Calculated properties

1. Cl at the Σ5 symmetric tilt grain boundary on the (210) plane with [001] tilt axis in fcc Au, one solute atom per 0.76 nm²: GGA-PBEsol (remark: the same calculation in r2SCAN missed its lab check) E_seg,min (from a bulk Au substitutional site, negative if bound) -0.86 eV
2. In4AsP3 [P-43m], interstitial Au, an ordered alloy: r2SCAN+rVV10 with HSE06 band edges (remark: a lower state may be missing) upper limit of the stable charge-state range 1 e, lowest stable charge state 0.00 e
3. glassy CaMgSi2O6, reaction Ca-O + H2 → Ca-H + H-O of one molecule with one Ca-O bond, mean over 3 typical bonds: r2SCAN+rVV10 (remark: this method missed its lab check on reaction energies; a learned potential made the glass; the search is unsure in glasses with a metal; many such bonds gave no path; at some sites the attacked bond doesn't fully break; at some sites it includes a lasting rearrangement of the glass) reaction energy ΔE referenced to the isolated molecule and the bare glass, negative if favorable 2.17 eV
4. Cl-doped 2H-MoSe2 (P63/mmc) with 1% of Se sites substituted (3.2×10²⁰ cm⁻³), bulk layered crystal, periodic array of neutral dopants, at the undoped r2SCAN+rVV10 lattice, site symmetry 3m, no spin-orbit coupling: r2SCAN on r2SCAN+rVV10 geometries (remark: the same calculation in HSE06 missed its lab check; another form is close in energy, and other methods may prefer it) calculated energy gap change due to doping, between the band edges of host character -0.024 eV
5. purple plague [Fm-3m, No. 225], free-standing wire, 1.49 nm across and running along [110],, 41 atoms per repeat, as Al27Au14: RPBE on rescaled r2SCAN geometries (remark: partly reconstructed from the ideal cut) Fermi-level DOS per atom 0.444 states/(eV atom)
6. ZrSSe-on-SnSe2 bilayer with the ZrSSe layer ordered Se-Zr-S upward, in the intermediate stacking midway between AbC AcB and AbC BaC, sites lettered from the bottom, anions in capitals, strained to a common lattice: r2SCAN+rVV10 (remark: not checked against measurements) ΔE vs. AbC AcB stacking 9.04 meV per unit cell, perpendicular distance between facing atomic planes of neighbouring layers 3.259 Å, potential step ΔV (upper minus lower vacuum) 45.3 mV
7. N_O defect near the interface between amorphous Al2O3 and the amorphous InGa3Zn2O8 beneath it, 6.3 Å into the amorphous InGa3Zn2O8 from interface 1: HSE (remark: one site in one model; shallow levels aren't counted; includes a wider rearrangement of the stack; a more oxidized form may be more stable) lowest-formation-energy charge state with the Fermi level at the valence band edge of amorphous InGa3Zn2O8 5 e, charge state of lowest formation energy at the conduction band minimum of amorphous InGa3Zn2O8 -1 e
8. gaseous W(vtms)(CO)3, name: tricarbonyl(vinyltrimethylsilane)tungsten: ωB97M-V//ωB97X-D3(BJ) (remark: not checked against measurements) adiabatic IP 6.84 eV
9. gas-phase reaction NbI5 + H2O2 → Nb(OOH)I4 + HI: ωB97X-D3(BJ) r(Nb–O) for the bond formed in the first product 1.95 Å, MBO of the newly formed Nb–O bond in product 1 1.35, Hirshfeld charge q(Nb) in the first product 0.53 e, H-I bond length in the second product (bond formed by the reaction) 1.61 Å, Mayer bond order of the new H-I bond in the second product 0.99
10. anatase titanium dioxide, Co substituting for Ti (CoTi), charge -2, spin 3/2, about C2 symmetry, nucleus: Ti with 6 O at 1.83 to 2.00 Å, 3.76 Å from the atom with the most spin, mean of 2 alike: DD-PBE0 on HSE06 geometries spin-up minus spin-down electron count in the atom's Voronoi cell 0.017 electrons
11. c-silicon, Bi–Zn defect pair (BiSi–ZnSi), charge 0, spin 1/2, about Cs symmetry, nucleus: Si with 1 Zn at 2.33 Å and 3 Si at 2.33 to 2.35 Å, 4.03 Å from the atom with the most spin, mean of 2 alike: PBEsol on HSE06 geometries (remark: probably depends on the cell's size; rough, as it's sensitive to the k-mesh; the isotropic part lacks core polarization) isotropic HFCC of ²⁹Si -5.86 MHz, ²⁹Si dipolar hyperfine coupling T (A∥ = a_iso + 2T) -4.18 MHz
12. ScAl [Pm-3m, No. 221], Cr substituting for Sc (CrSc), rich limits set by the pure elements or spontaneous vacancies, ignoring other compounds: r²SCAN (remark: not checked against measurements) solution energy of Cr under Sc-rich conditions, relative to bulk Cr 1.10 eV, solution energy of Cr under Al-rich conditions, relative to bulk Cr 0.12 eV
13. hydroxylated β-Ga2O3(010) with surface densities of 5.8 nm⁻² terminal OH and 5.8 nm⁻² bridging OH, etch step *Ga + *OH + HF(g) + HF(g) → *Ga-F + HF(g) + H2O(g) (HF turning OH into H2O, with a second HF as the proton's relay), 1.37 nm² cell: rev-vdW-DF2//r2SCAN+rVV10 (remark: not checked against measurements) pre-reaction coadsorption energy of the two molecules (negative values indicate binding) -1.44 eV, overall reaction energy (isolated reactants to isolated products) 0.11 eV, reaction energy ΔE at the most favourable site found (isolated reactants to isolated products) -0.38 eV, relative energy of the adsorbed product state (separated reactants = 0) -1.79 eV
14. C transport along the symmetric Σ13 (431)[-111] tilt grain boundary in bcc Mo: RPBE (remark: the same calculation in r2SCAN missed its lab check) segregation energy relative to the most stable site in bulk Mo (negative = favourable) -1.58 eV
15. slab of Ge(110) whose top-layer atoms are each capped with one H, etch step (*Ge)(*GeH)2GeF + F2(g) → (*GeH)2GeF2 + *GeF (F2 breaking the Ge-Ge back bond), 1.36 nm² cell: r2SCAN+rVV10 (remark: not checked against measurements) reaction energy ΔE_r (product relative to isolated reactants) -6.17 eV
16. a-InGaZnO4 with 6.9 surface OH sites per nm², band of the scissor of SiH2 bonded to two O (mixed with the Si-O stretch of O bonded to Ga and Si; one mode per cell) at the reacting site after the step O-SiH3* + H2O → O-SiH2(OH)* + H2 (earlier: SiH3(NiPr2) binds at O-H and loses NiPr2 as HNiPr2), 1.2 nm² cell: r2SCAN+rVV10 (remark: not checked against measurements; one small patch, and a learned potential made the glass; the product may have lower forms) out-of-plane IR intensity per cell 11 km/mol
17. reaction WO2Cl2(g) + H2O(g) → W(s) + 3/2 O2(g) + 2 HCl(g): ωB97M(2) with measured sublimation enthalpies (remark: the same calculation in ωB97M-V missed its lab check) ΔH_298K for the reaction 8.16 eV
18. gas-phase silylation reaction CrO2Cl2 + SiHCl3 → CrO2(SiCl3)Cl + HCl: CCSD(T)//ωB97X-D3(BJ) (remark: not checked against measurements; a species has a lower, rearranged form) 298 K reaction enthalpy 38.2 kJ/mol
19. a-InGaZnO (In:Ga:Zn = 5:1:6), Zn atom (with a share of the trapped electrons; neighbours O at 1.94, 1.95 and 2.03 Å; nearest metal In at 2.50 Å; 3.86 Å from the defect) at an O vacancy holding one H (charge -1; as H on metal; the missing O was bonded to 3 In and 1 Zn; nearest metals Zn at 1.7 Å, In at 1.9 Å, In at 2.7 Å, Zn at 3.1 Å and In at 3.2 Å): LAK on r2SCAN geometries (remark: such values missed their lab check; a learned potential made the glass; metals trap two of the electrons, and in HSE06 such forms are almost never as stable as charge +1) ⁶⁷Zn quadrupolar coupling constant C_Q 10.6 MHz, electric field gradient asymmetry parameter 0.83
20. decomposition of adsorbed CH3OH to adsorbed CH3 and adsorbed OH on Ru(0001) with 5.9 preadsorbed O atoms per nm², 1.02 nm² cell: RPBE//rev-vdW-DF2 activation energy (E_a) relative to the adsorbed reactant state 2.07 eV, reverse activation barrier from the separately adsorbed products 1.74 eV, E_TS − E(gas-phase reactant) 1.76 eV, transition-state destabilisation relative to the clean surface, both energies referenced to the gas (positive = less stable) 0.06 eV
21. F at the Σ3 (111)[1-10] symmetric tilt grain boundary (coherent twin) in fcc Ir, 1.3 solute atoms per nm²: GGA-PBEsol (remark: the same calculation in r2SCAN missed its lab check) segregation energy at the most stable site, relative to the most stable site in bulk Ir (negative = bound) -0.30 eV
22. clean wz-ZnO(10-10) surface, ordered monolayer of the carboxylic acid C12H24O3 (R-COOH → RCOO* + H*, R = 11-hydroxyundecyl, H* on a surface anion), 2.98 molecules per nm², 1 per cell: r2SCAN+rVV10 on rev-vdW-DF2 geometries (remark: this kind of calculation missed its lab check; such changes were mostly too negative) coating-induced vacuum level shift without band bending -0.65 eV
23. a-InGaZnO (In:Ga:Zn = 2:3:1), O atom (neighbours Ga at 1.83 Å (which has 4 O), In at 2.07 Å (6 O), In at 2.19 Å (5 O)), defect-free, quenched sample 6, 1 eV broadening, energy scale calibrated to ZnO's measured peak: r2SCAN with a full core hole (remark: such values missed their lab check; a learned potential made the glass) O K-edge onset energy (σ = 0.25 Mb) 531.74 eV, intensity-weighted mean energy of the O K-edge absorption (528–548 eV) 538.63 eV, O K-edge XAS peak position (1st of 5 peaks) 533.5 eV, O K-edge XAS peak position (peak 2 of 5) 534.8 eV, E_peak (O K-edge absorption, peak 3 of 5) 538.7 eV, E_peak (O K-edge XAS, peak 4 of 5) 541.5 eV
24. bare monoclinic HfO2(-111), intact adsorbed SiHMe3, coverage 0.76 per nm²: r2SCAN on r2SCAN+rVV10 geometries adsorbate-induced VL shift vs. the surface before adsorption -0.64 eV